{"formula": "S in place of Si at the interface of NiSi2(110) on Si(110)", "case": "0.8×10¹⁴ per cm²", "xc": "r²SCAN", "remark": "an idealized interface; this method failed its lab check", "dopant segregation energy (interface minus Si bulk) [eV]": -1.28, "E(solute at interface) − E(solute in bulk NiSi₂) [eV]": -1.14, "dopant-induced shift of the electron Schottky barrier [eV]": -0.05}
{"formula": "Si→Ga substitution at the Y₃Si₅(0001)/Si(111) junction interface", "case": "sheet concentration of 1.3×10¹⁴ atoms/cm²", "xc": "HSE", "remark": "a nearly equal site gives another shift; the reference site may not be converged; an idealized interface; the same calculation in r2SCAN failed its lab check", "dopant segregation energy (interface minus Si bulk) [eV]": -1.00, "E(solute at interface) − E(solute in bulk Y₃Si₅) [eV]": 0.07, "dopant energy difference (Y₃Si₅ interior minus Si interior) [eV]": -1.07}
{"formula": "F as an interstitial at the interface of SiO2 on Si(111), abrupt model", "case": "1.95×10¹⁴ per cm²", "xc": "HSE", "remark": "another sort of site lies lower; an idealized interface; this method failed its lab check", "dopant segregation energy (interface minus Si bulk) [eV]": -1.20}
{"formula": "Ge in place of Si at the interface of WSi2(110) on Si(111)", "case": "0.49×10¹⁴ per cm²", "xc": "r²SCAN", "remark": "the contact is strongly strained; an idealized interface; this method failed its lab check", "dopant segregation energy (interface minus Si bulk) [eV]": -0.04, "E(solute at interface) − E(solute in bulk WSi₂) [eV]": -0.93}
{"formula": "Ge_Si at the 7-fold CoSi₂/Si(001) interface", "case": "sheet concentration of 1.69×10¹⁴ atoms/cm²", "xc": "HSE", "remark": "the contact is strongly strained; an idealized interface; the same calculation in r2SCAN failed its lab check", "dopant segregation energy (interface minus Si bulk) [eV]": -0.03, "E(solute at interface) − E(solute in bulk CoSi₂) [eV]": -0.62, "dopant energy difference (CoSi₂ interior minus Si interior) [eV]": 0.59}
{"formula": "In substituting for Si at the NiSi₂(110)/Si(110) interface", "case": "sheet concentration of 1.59×10¹⁴ atoms/cm²", "xc": "HSE", "remark": "an idealized interface; the same calculation in r2SCAN failed its lab check", "dopant segregation energy (interface minus Si bulk) [eV]": -1.29, "E(solute at interface) − E(solute in bulk NiSi₂) [eV]": -0.24, "dopant energy difference (NiSi₂ interior minus Si interior) [eV]": -1.06, "dopant-induced shift of the electron Schottky barrier [eV]": 0.05}
{"formula": "NiSi(212)/Si(001) interface with interstitial F", "case": "sheet concentration of 1.69×10¹⁴ atoms/cm²", "xc": "HSE", "remark": "another sort of site lies lower; the contact is strongly strained; a lone dopant may differ; an idealized interface; the same calculation in r2SCAN failed its lab check", "dopant segregation energy (interface minus Si bulk) [eV]": -1.62, "E(solute at interface) − E(solute in bulk NiSi) [eV]": -3.29, "dopant energy difference (NiSi interior minus Si interior) [eV]": 1.67}
{"formula": "Sc_Ti substitutional defect at the interface between Ti₅Si₃(10-11) and Si(001)", "case": "sheet concentration of 1.69×10¹⁴ atoms/cm²", "xc": "r²SCAN", "remark": "the contact is strongly strained; an idealized interface; this method failed its lab check", "E(solute at interface) − E(solute in bulk Ti₅Si₃) [eV]": -0.74}
{"formula": "Ge/Si(001) heterojunction with Cu incorporated interstitially at the interface", "case": "sheet concentration of 1.69×10¹⁴ atoms/cm²", "xc": "r²SCAN", "remark": "another sort of site lies lower", "dopant segregation energy (interface minus Si bulk) [eV]": 0.03, "dopant segregation energy (interface minus Ge bulk) [eV]": -0.54, "transfer energy from bulk Si to bulk Ge [eV]": 0.58}
{"formula": "TiSi(101)/Si(001) interface with interstitial H", "case": "sheet concentration of 0.84×10¹⁴ atoms/cm²", "xc": "r²SCAN", "remark": "an idealized interface; this method failed its lab check", "dopant segregation energy (interface minus Si bulk) [eV]": -1.47, "E(solute at interface) − E(solute in bulk TiSi) [eV]": 0.00, "dopant-induced shift of the electron Schottky barrier [eV]": -0.02}
{"formula": "phosphorus occupying Ge or Si lattice sites at the interface of Si₀.₅Ge₀.₅ on (001)-oriented silicon", "case": "sheet concentration of 0.84×10¹⁴ atoms/cm²", "xc": "r²SCAN", "remark": "the alloy is an ordered stand-in", "dopant segregation energy (interface minus Si bulk) [eV]": 0.00, "E(solute at interface) − E(solute in bulk Si₀.₅Ge₀.₅) [eV]": -0.09}
{"formula": "NiSi(101)/Si(111) interface with interstitial H", "case": "sheet concentration of 0.97×10¹⁴ atoms/cm²", "xc": "r²SCAN", "remark": "an idealized interface; this method failed its lab check", "dopant segregation energy (interface minus Si bulk) [eV]": -1.77, "E(solute at interface) − E(solute in bulk NiSi) [eV]": -1.06, "dopant-induced shift of the electron Schottky barrier [eV]": 0.11}
{"formula": "beryllium occupying Ge or Si lattice sites at the interface of Si₀.₇₅Ge₀.₂₅ on (110)-oriented silicon", "case": "sheet concentration of 1.19×10¹⁴ atoms/cm²", "xc": "r²SCAN", "remark": "the alloy is an ordered stand-in", "dopant segregation energy (interface minus Si bulk) [eV]": -0.27, "E(solute at interface) − E(solute in bulk Si₀.₇₅Ge₀.₂₅) [eV]": 0.04, "dopant energy difference (Si₀.₇₅Ge₀.₂₅ interior minus Si interior) [eV]": -0.31}
{"formula": "Si→Te substitution at the Sc₃Si₅(11-20)/Si(001) junction interface", "case": "sheet concentration of 1.12×10¹⁴ atoms/cm²", "xc": "HSE", "remark": "a lone dopant may differ; an idealized interface; the same calculation in r2SCAN failed its lab check", "dopant segregation energy (interface minus Si bulk) [eV]": -2.53, "E(solute at interface) − E(solute in bulk Sc₃Si₅) [eV]": -0.39, "dopant energy difference (Sc₃Si₅ interior minus Si interior) [eV]": -2.14, "dopant-induced shift of the electron Schottky barrier [eV]": 0.02}
{"formula": "Cl as an interstitial at the interface of AlN on GaN(0001)", "case": "2.85×10¹⁴ per cm²", "xc": "HSE", "E(solute at interface) − E(solute in bulk GaN) [eV]": -0.21, "E(solute at interface) − E(solute in bulk AlN) [eV]": -0.39, "partition energy in AlN relative to GaN [eV]": 0.18}
{"formula": "Si→Ge substitution at the TiSi(010)/Si(110) junction interface", "case": "sheet concentration of 0.8×10¹⁴ atoms/cm²", "xc": "r²SCAN", "remark": "the contact is strongly strained; an idealized interface; this method failed its lab check", "dopant segregation energy (interface minus Si bulk) [eV]": -0.09, "E(solute at interface) − E(solute in bulk TiSi) [eV]": -0.48}
{"formula": "aluminum occupying Ge or Si lattice sites at the interface of Si₀.₅Ge₀.₅ on (001)-oriented silicon", "case": "sheet concentration of 1.69×10¹⁴ atoms/cm²", "xc": "HSE", "remark": "the alloy is an ordered stand-in", "dopant segregation energy (interface minus Si bulk) [eV]": -0.35, "E(solute at interface) − E(solute in bulk Si₀.₅Ge₀.₅) [eV]": 0.07, "dopant energy difference (Si₀.₅Ge₀.₅ interior minus Si interior) [eV]": -0.42}
{"formula": "silicon occupying the germanium site at the interface of GaAs grown on (110)-oriented germanium", "case": "sheet concentration of 1.46×10¹⁴ atoms/cm²", "xc": "r²SCAN", "dopant segregation energy (interface minus Ge bulk) [eV]": -0.04, "band offset shift (GaAs − Ge) [eV]": -0.02}
{"formula": "As in place of Si at the interface of CoSi2(111) on Si(111), type A", "case": "0.65×10¹⁴ per cm²", "xc": "r²SCAN", "remark": "the contact is strongly strained; an idealized interface; this method failed its lab check", "dopant segregation energy (interface minus Si bulk) [eV]": -0.33, "E(solute at interface) − E(solute in bulk CoSi₂) [eV]": -0.55}
{"formula": "O as an interstitial at the interface of GaP on Si(001)", "case": "0.84×10¹⁴ per cm²", "xc": "r²SCAN", "dopant segregation energy (interface minus Si bulk) [eV]": -0.10, "E(solute at interface) − E(solute in bulk GaP) [eV]": -1.58, "band offset shift (GaP − Si) [eV]": 0.01}
{"formula": "Ti₅Si₃(10-11)/Si(001) interface with interstitial H", "case": "sheet concentration of 1.69×10¹⁴ atoms/cm²", "xc": "r²SCAN", "remark": "the contact is strongly strained; an idealized interface; this method failed its lab check", "dopant segregation energy (interface minus Si bulk) [eV]": -2.37, "E(solute at interface) − E(solute in bulk Ti₅Si₃) [eV]": -0.04, "dopant energy difference (Ti₅Si₃ interior minus Si interior) [eV]": -2.33}
{"formula": "N impurity on a mixed (Ge,Si) site at the interface between CoSi₂(001) and Si₀.₅Ge₀.₅(001)", "case": "sheet concentration of 1.62×10¹⁴ atoms/cm²", "xc": "HSE", "remark": "another sort of site lies lower; the contact is strongly strained; an idealized interface; the same calculation in r2SCAN failed its lab check", "E(solute at interface) − E(solute in bulk Si₀.₅Ge₀.₅) [eV]": -2.82, "E(solute at interface) − E(solute in bulk CoSi₂) [eV]": -4.48, "partition energy in CoSi₂ relative to Si₀.₅Ge₀.₅ [eV]": 1.66}
{"formula": "interstitial F at the C49-TiSi₂(010)/Si₀.₅Ge₀.₅(001) interface", "case": "sheet concentration of 1.62×10¹⁴ atoms/cm²", "xc": "r²SCAN", "remark": "another sort of site lies lower; an idealized interface; this method failed its lab check", "E(solute at interface) − E(solute in bulk Si₀.₅Ge₀.₅) [eV]": -1.98, "segregation energy from bulk C49-TiSi₂ [eV]": -3.75, "ΔE(Si₀.₅Ge₀.₅ → C49-TiSi₂) for the dopant, bulk to bulk [eV]": 1.78, "dopant-induced shift of the electron Schottky barrier [eV]": -0.03}
{"formula": "In_Si at the C49-TiSi₂(010)/Si(001) interface", "case": "sheet concentration of 1.69×10¹⁴ atoms/cm²", "xc": "HSE", "remark": "a nearly equal site gives another shift; the contact is strongly strained; an idealized interface; the same calculation in r2SCAN failed its lab check", "dopant segregation energy (interface minus Si bulk) [eV]": -1.25, "segregation energy from bulk C49-TiSi₂ [eV]": -1.54, "transfer energy of the impurity from bulk Si to bulk C49-TiSi₂ [eV]": 0.29}
{"formula": "Ga substituting for Si at the NiSi(001)/Si(001) interface", "case": "sheet concentration of 1.12×10¹⁴ atoms/cm²", "xc": "r²SCAN", "remark": "the contact is strongly strained; an idealized interface; this method failed its lab check", "dopant segregation energy (interface minus Si bulk) [eV]": -1.00, "E(solute at interface) − E(solute in bulk NiSi) [eV]": -0.33, "dopant energy difference (NiSi interior minus Si interior) [eV]": -0.66}
{"formula": "Ge→Si substitution at the NiGe(010)/Ge(001) junction interface", "case": "sheet concentration of 1.55×10¹⁴ atoms/cm²", "xc": "r²SCAN", "remark": "an idealized interface; this method failed its lab check", "dopant segregation energy (interface minus Ge bulk) [eV]": -0.39, "E(solute at interface) − E(solute in bulk NiGe) [eV]": -0.01, "dopant energy difference (NiGe interior minus Ge interior) [eV]": -0.38}
{"formula": "Sn in place of Al or Ga at the interface of Al0.25Ga0.75N on GaN(0001)", "case": "2.85×10¹⁴ per cm²", "xc": "HSE", "E(solute at interface) − E(solute in bulk GaN) [eV]": 0.03, "E(solute at interface) − E(solute in bulk Al₀.₂₅Ga₀.₇₅N) [eV]": -0.07, "partition energy in Al₀.₂₅Ga₀.₇₅N relative to GaN [eV]": 0.09}
{"formula": "interstitial sodium impurity at the film-substrate interface of GaAs on Ge(110)", "case": "sheet concentration of 1.46×10¹⁴ atoms/cm²", "xc": "HSE", "dopant segregation energy (interface minus Ge bulk) [eV]": -0.12, "E(solute at interface) − E(solute in bulk GaAs) [eV]": -0.15, "dopant energy difference (GaAs interior minus Ge interior) [eV]": 0.03}
{"formula": "interstitial chlorine at the C54 TiSi₂(311)/Si(111) interface", "case": "sheet concentration of 1.3×10¹⁴ atoms/cm²", "xc": "HSE", "remark": "another sort of site lies lower; the contact is strongly strained; an idealized interface; the same calculation in r2SCAN failed its lab check", "dopant segregation energy (interface minus Si bulk) [eV]": -1.82, "dopant segregation energy, C54 TiSi₂ bulk to interface [eV]": -3.55, "ΔE_part (C54-TiSi₂ − Si) [eV]": 1.73}
{"formula": "substitutional N on the Ge/Si site at the NiSi₀.₅Ge₀.₅(10-1)/Si₀.₅Ge₀.₅(111) interface", "case": "sheet concentration of 0.94×10¹⁴ atoms/cm²", "xc": "r²SCAN", "remark": "another sort of site lies lower; a nearly equal site gives another shift; an idealized interface; this method failed its lab check", "E(solute at interface) − E(solute in bulk Si₀.₅Ge₀.₅) [eV]": -1.77, "E(solute at interface) − E(solute in bulk NiSi₀.₅Ge₀.₅) [eV]": -2.67, "dopant-induced shift of the electron Schottky barrier [eV]": -0.03}
{"formula": "Ga in place of Ge or Si at the interface of Si0.75Ge0.25 on Si(001)", "case": "1.69×10¹⁴ per cm²", "xc": "r²SCAN", "remark": "the alloy is an ordered stand-in", "dopant segregation energy (interface minus Si bulk) [eV]": -0.15, "E(solute at interface) − E(solute in bulk Si₀.₇₅Ge₀.₂₅) [eV]": 0.04, "dopant energy difference (Si₀.₇₅Ge₀.₂₅ interior minus Si interior) [eV]": -0.18}
{"formula": "Si→Te substitution at the Ti₅Si₃(0001)/Si(111) junction interface", "case": "sheet concentration of 0.65×10¹⁴ atoms/cm²", "xc": "r²SCAN", "remark": "another sort of site lies lower; the contact is strongly strained; the reference site may not be converged; an idealized interface; this method failed its lab check", "dopant segregation energy (interface minus Si bulk) [eV]": -2.04, "E(solute at interface) − E(solute in bulk Ti₅Si₃) [eV]": -0.49}